Calculations on CaMo₂As₂ (space group P6̄m2) with a learned potential, on slabs that it relaxed and DFT didn't yield a Wulff-averaged surface energy from slabs optimized by a machine learning interatomic potential without DFT relaxation of 1.00 J/m2, a surface area share of the dominant form in the equilibrium morphology (slabs relaxed by ML potential, not DFT) of 61 %, a Wulff shape flatness (MLIP-relaxed slabs, no DFT relaxation) of 1, a Wulff shape elongation (MLIP-relaxed slabs, no DFT relaxation) of 1.47 and a Wulff shape sphericity (MLIP-relaxed slabs, no DFT relaxation) of 0.92. Calculations on KCo2Ge2 (space group I4/mmm) with a learned potential, on slabs that it relaxed and DFT didn't yield a Wulff-averaged surface energy from slabs optimized by a machine learning interatomic potential without DFT relaxation of 0.88 J/m2, a surface area share of the dominant form in the equilibrium morphology (slabs relaxed by ML potential, not DFT) of 32 %, a Wulff shape flatness (MLIP-relaxed slabs, no DFT relaxation) of 1.87, a Wulff shape elongation (MLIP-relaxed slabs, no DFT relaxation) of 1 and a Wulff shape sphericity (MLIP-relaxed slabs, no DFT relaxation) of 0.89. With a learned potential, on slabs that it relaxed and DFT didn't, we obtain for Na₃Mo₃Sb₂As (space group P2₁/m) a Wulff-averaged surface energy from slabs optimized by a machine learning interatomic potential without DFT relaxation of 0.58 J/m2, a surface area share of the dominant form in the equilibrium morphology (slabs relaxed by ML potential, not DFT) of 36 %, a Wulff shape flatness (MLIP-relaxed slabs, no DFT relaxation) of 1.23, a Wulff shape elongation (MLIP-relaxed slabs, no DFT relaxation) of 2.05 and a Wulff shape sphericity (MLIP-relaxed slabs, no DFT relaxation) of 0.83. With a learned potential, on slabs that it relaxed and DFT didn't, we obtain for SrLa₃Sb₂ (space group P4/nmm) a Wulff-averaged surface energy from slabs optimized by a machine learning interatomic potential without DFT relaxation of 0.72 J/m2, a surface area share of the dominant form in the equilibrium morphology (slabs relaxed by ML potential, not DFT) of 39 %, a Wulff shape flatness (MLIP-relaxed slabs, no DFT relaxation) of 1.5, a Wulff shape elongation (MLIP-relaxed slabs, no DFT relaxation) of 1 and a Wulff shape sphericity (MLIP-relaxed slabs, no DFT relaxation) of 0.88. Calculations on LaBi₇S₁₂ (space group P2₁/m) (face: (2 0 -1)) with a learned potential, on slabs that it relaxed and DFT didn't yield a Wulff-averaged surface energy from slabs optimized by a machine learning interatomic potential without DFT relaxation of 0.45 J/m2, a surface area share of the dominant form in the equilibrium morphology (slabs relaxed by ML potential, not DFT) of 35 %, a Wulff shape flatness (MLIP-relaxed slabs, no DFT relaxation) of 1.46, a Wulff shape elongation (MLIP-relaxed slabs, no DFT relaxation) of 1.16, a Wulff shape sphericity (MLIP-relaxed slabs, no DFT relaxation) of 0.89 and a {20−1} Wulff area fraction, from slabs optimized with a machine-learned interatomic potential rather than DFT of 9 %. With a learned potential, on slabs that it relaxed and DFT didn't, we obtain for Li4MoFe8 (space group I4/m) a Wulff-averaged surface energy from slabs optimized by a machine learning interatomic potential without DFT relaxation of 1.37 J/m2, a surface area share of the dominant form in the equilibrium morphology (slabs relaxed by ML potential, not DFT) of 61 %, a Wulff shape flatness (MLIP-relaxed slabs, no DFT relaxation) of 1, a Wulff shape elongation (MLIP-relaxed slabs, no DFT relaxation) of 1.44 and a Wulff shape sphericity (MLIP-relaxed slabs, no DFT relaxation) of 0.89. Calculations on calcium copper titanium oxide (CaCu₃Ti₄O₁₂) (space group Im3̄) with a learned potential, on slabs that it relaxed and DFT didn't yield a Wulff-averaged surface energy from slabs optimized by a machine learning interatomic potential without DFT relaxation of 1.53 J/m2, a surface area share of the dominant form in the equilibrium morphology (slabs relaxed by ML potential, not DFT) of 60 %, a Wulff shape flatness (MLIP-relaxed slabs, no DFT relaxation) of 1, a Wulff shape elongation (MLIP-relaxed slabs, no DFT relaxation) of 1 and a Wulff shape sphericity (MLIP-relaxed slabs, no DFT relaxation) of 0.96. With a learned potential, on slabs that it relaxed and DFT didn't, we obtain for Ti₄GeC₃ (space group R3̄m) (face: (0 1 8)) a Wulff-averaged surface energy from slabs optimized by a machine learning interatomic potential without DFT relaxation of 2.03 J/m2, a surface area share of the dominant form in the equilibrium morphology (slabs relaxed by ML potential, not DFT) of 81 %, a Wulff shape flatness (MLIP-relaxed slabs, no DFT relaxation) of 1, a Wulff shape elongation (MLIP-relaxed slabs, no DFT relaxation) of 1, a Wulff shape sphericity (MLIP-relaxed slabs, no DFT relaxation) of 0.84 and an A({018})/A_total in the Wulff construction (slabs relaxed by MLIP only, not DFT) of 81 %. Calculations on rutile molybdenum(IV) oxide (space group P4₂/mnm) (face: (0 0 1)) with a learned potential, on slabs that it relaxed and DFT didn't yield a Wulff-averaged surface energy from slabs optimized by a machine learning interatomic potential without DFT relaxation of 1.61 J/m2, a surface area share of the dominant form in the equilibrium morphology (slabs relaxed by ML potential, not DFT) of 45 %, a Wulff shape flatness (MLIP-relaxed slabs, no DFT relaxation) of 1.26, a Wulff shape elongation (MLIP-relaxed slabs, no DFT relaxation) of 1, a Wulff shape sphericity (MLIP-relaxed slabs, no DFT relaxation) of 0.90 and an A({001})/A_total in the Wulff construction (slabs relaxed by MLIP only, not DFT) of 0.00 %. With a learned potential, on slabs that it relaxed and DFT didn't, we obtain for 2H-copper aluminum dioxide (space group P6₃/mmc) a Wulff-averaged surface energy from slabs optimized by a machine learning interatomic potential without DFT relaxation of 1.52 J/m2, a surface area share of the dominant form in the equilibrium morphology (slabs relaxed by ML potential, not DFT) of 70 %, a Wulff shape flatness (MLIP-relaxed slabs, no DFT relaxation) of 1, a Wulff shape elongation (MLIP-relaxed slabs, no DFT relaxation) of 1.89 and a Wulff shape sphericity (MLIP-relaxed slabs, no DFT relaxation) of 0.88. Calculations on Ca₄Bi₄WO₁₃ (space group P4/m) with a learned potential, on slabs that it relaxed and DFT didn't yield a Wulff-averaged surface energy from slabs optimized by a machine learning interatomic potential without DFT relaxation of 0.29 J/m2, a surface area share of the dominant form in the equilibrium morphology (slabs relaxed by ML potential, not DFT) of 69 %, a Wulff shape flatness (MLIP-relaxed slabs, no DFT relaxation) of 1, a Wulff shape elongation (MLIP-relaxed slabs, no DFT relaxation) of 1.64 and a Wulff shape sphericity (MLIP-relaxed slabs, no DFT relaxation) of 0.85. With a learned potential, on slabs that it relaxed and DFT didn't, we obtain for Ti5CuSb3 (space group P63/mcm) (face: (0 0 1)) a Wulff-averaged surface energy from slabs optimized by a machine learning interatomic potential without DFT relaxation of 1.56 J/m2, a surface area share of the dominant form in the equilibrium morphology (slabs relaxed by ML potential, not DFT) of 51 %, a Wulff shape flatness (MLIP-relaxed slabs, no DFT relaxation) of 1, a Wulff shape elongation (MLIP-relaxed slabs, no DFT relaxation) of 1.08, a Wulff shape sphericity (MLIP-relaxed slabs, no DFT relaxation) of 0.94 and an A({001})/A_total in the Wulff construction (slabs relaxed by MLIP only, not DFT) of 4 %. With a learned potential, on slabs that it relaxed and DFT didn't, we obtain for ScNb₃O₆ (space group P6₃22) a Wulff-averaged surface energy from slabs optimized by a machine learning interatomic potential without DFT relaxation of 2.19 J/m2, a surface area share of the dominant form in the equilibrium morphology (slabs relaxed by ML potential, not DFT) of 27 %, a Wulff shape flatness (MLIP-relaxed slabs, no DFT relaxation) of 1.1, a Wulff shape elongation (MLIP-relaxed slabs, no DFT relaxation) of 1 and a Wulff shape sphericity (MLIP-relaxed slabs, no DFT relaxation) of 0.96. With a learned potential, on slabs that it relaxed and DFT didn't, we obtain for LiInF₄ (space group Pbcn) a Wulff-averaged surface energy from slabs optimized by a machine learning interatomic potential without DFT relaxation of 0.64 J/m2, a surface area share of the dominant form in the equilibrium morphology (slabs relaxed by ML potential, not DFT) of 29 %, a Wulff shape flatness (MLIP-relaxed slabs, no DFT relaxation) of 1.32, a Wulff shape elongation (MLIP-relaxed slabs, no DFT relaxation) of 1.16 and a Wulff shape sphericity (MLIP-relaxed slabs, no DFT relaxation) of 0.91. Calculations on Ba₂ZnS₃ (space group Pnma) with a learned potential, on slabs that it relaxed and DFT didn't yield a Wulff-averaged surface energy from slabs optimized by a machine learning interatomic potential without DFT relaxation of 0.60 J/m2, a surface area share of the dominant form in the equilibrium morphology (slabs relaxed by ML potential, not DFT) of 46 %, a Wulff shape flatness (MLIP-relaxed slabs, no DFT relaxation) of 1.02, a Wulff shape elongation (MLIP-relaxed slabs, no DFT relaxation) of 1.34 and a Wulff shape sphericity (MLIP-relaxed slabs, no DFT relaxation) of 0.89. With a learned potential, on slabs that it relaxed and DFT didn't, we obtain for KSrAuTe (space group P4/mmm) (face: (0 0 1)) a Wulff-averaged surface energy from slabs optimized by a machine learning interatomic potential without DFT relaxation of 0.30 J/m2, a surface area share of the dominant form in the equilibrium morphology (slabs relaxed by ML potential, not DFT) of 61 %, a Wulff shape flatness (MLIP-relaxed slabs, no DFT relaxation) of 1.25, a Wulff shape elongation (MLIP-relaxed slabs, no DFT relaxation) of 1, a Wulff shape sphericity (MLIP-relaxed slabs, no DFT relaxation) of 0.80 and an A({001})/A_total in the Wulff construction (slabs relaxed by MLIP only, not DFT) of 39 %. With a learned potential, on slabs that it relaxed and DFT didn't, we obtain for KIr₄Zn₂As₂ (space group P4/mmm) a Wulff-averaged surface energy from slabs optimized by a machine learning interatomic potential without DFT relaxation of 0.98 J/m2, a surface area share of the dominant form in the equilibrium morphology (slabs relaxed by ML potential, not DFT) of 54 %, a Wulff shape flatness (MLIP-relaxed slabs, no DFT relaxation) of 2.79, a Wulff shape elongation (MLIP-relaxed slabs, no DFT relaxation) of 1 and a Wulff shape sphericity (MLIP-relaxed slabs, no DFT relaxation) of 0.78. With a learned potential, on slabs that it relaxed and DFT didn't, we obtain for Ru2VGe (space group Fm-3m) a Wulff-averaged surface energy from slabs optimized by a machine learning interatomic potential without DFT relaxation of 2.46 J/m2, a surface area share of the dominant form in the equilibrium morphology (slabs relaxed by ML potential, not DFT) of 70 %, a Wulff shape flatness (MLIP-relaxed slabs, no DFT relaxation) of 1, a Wulff shape elongation (MLIP-relaxed slabs, no DFT relaxation) of 1 and a Wulff shape sphericity (MLIP-relaxed slabs, no DFT relaxation) of 0.95. Calculations on Co6NbTe3 (space group P63/m) with a learned potential, on slabs that it relaxed and DFT didn't yield a Wulff-averaged surface energy from slabs optimized by a machine learning interatomic potential without DFT relaxation of 0.89 J/m2, a surface area share of the dominant form in the equilibrium morphology (slabs relaxed by ML potential, not DFT) of 32 %, a Wulff shape flatness (MLIP-relaxed slabs, no DFT relaxation) of 1, a Wulff shape elongation (MLIP-relaxed slabs, no DFT relaxation) of 1.51 and a Wulff shape sphericity (MLIP-relaxed slabs, no DFT relaxation) of 0.94. Calculations on K₂MgSnSe₂S₂ (space group P4̄2₁m) with a learned potential, on slabs that it relaxed and DFT didn't yield a Wulff-averaged surface energy from slabs optimized by a machine learning interatomic potential without DFT relaxation of 0.38 J/m2, a surface area share of the dominant form in the equilibrium morphology (slabs relaxed by ML potential, not DFT) of 47 %, a Wulff shape flatness (MLIP-relaxed slabs, no DFT relaxation) of 1, a Wulff shape elongation (MLIP-relaxed slabs, no DFT relaxation) of 2.02 and a Wulff shape sphericity (MLIP-relaxed slabs, no DFT relaxation) of 0.87. Calculations on MgSb₆ (space group P3̄1m) with a learned potential, on slabs that it relaxed and DFT didn't yield a Wulff-averaged surface energy from slabs optimized by a machine learning interatomic potential without DFT relaxation of 0.26 J/m2, a surface area share of the dominant form in the equilibrium morphology (slabs relaxed by ML potential, not DFT) of 47 %, a Wulff shape flatness (MLIP-relaxed slabs, no DFT relaxation) of 1, a Wulff shape elongation (MLIP-relaxed slabs, no DFT relaxation) of 1.23 and a Wulff shape sphericity (MLIP-relaxed slabs, no DFT relaxation) of 0.94. Calculations on KCa₄Fe₂TiSbO₁₁ (space group P2₁) with a learned potential, on slabs that it relaxed and DFT didn't yield a Wulff-averaged surface energy from slabs optimized by a machine learning interatomic potential without DFT relaxation of 0.37 J/m2, a surface area share of the dominant form in the equilibrium morphology (slabs relaxed by ML potential, not DFT) of 77 %, a Wulff shape flatness (MLIP-relaxed slabs, no DFT relaxation) of 6.15, a Wulff shape elongation (MLIP-relaxed slabs, no DFT relaxation) of 1.05 and a Wulff shape sphericity (MLIP-relaxed slabs, no DFT relaxation) of 0.55. Calculations on BaZrSn (space group P4/nmm) with a learned potential, on slabs that it relaxed and DFT didn't yield a Wulff-averaged surface energy from slabs optimized by a machine learning interatomic potential without DFT relaxation of 0.54 J/m2, a surface area share of the dominant form in the equilibrium morphology (slabs relaxed by ML potential, not DFT) of 60 %, a Wulff shape flatness (MLIP-relaxed slabs, no DFT relaxation) of 3.02, a Wulff shape elongation (MLIP-relaxed slabs, no DFT relaxation) of 1 and a Wulff shape sphericity (MLIP-relaxed slabs, no DFT relaxation) of 0.75. With a learned potential, on slabs that it relaxed and DFT didn't, we obtain for Na₂SiB₃ (space group R3̄m) a Wulff-averaged surface energy from slabs optimized by a machine learning interatomic potential without DFT relaxation of 0.68 J/m2, a surface area share of the dominant form in the equilibrium morphology (slabs relaxed by ML potential, not DFT) of 64 %, a Wulff shape flatness (MLIP-relaxed slabs, no DFT relaxation) of 3.45, a Wulff shape elongation (MLIP-relaxed slabs, no DFT relaxation) of 1 and a Wulff shape sphericity (MLIP-relaxed slabs, no DFT relaxation) of 0.71.